Calculated properties

- a-InGaZnO₄ (cooling rate 270 K/ps), O atom (bonded to 1 In and 2 Ga; 3.01 Å from the defect) at interstitial H (charge -1; as a hydroxyl; nearest metals Zn at 2.5 Å, Ga at 2.8 Å, In at 2.9 Å, Zn at 3.0 Å and Ga at 3.1 Å): LAK on r2SCAN geometries (remark: such values missed their lab check; a learned potential made the glass; metals trap two of the electrons, and in HSE06 such forms are almost never as stable as charge +1; includes a lasting rearrangement of the glass) ¹⁷O C_Q 4.74 MHz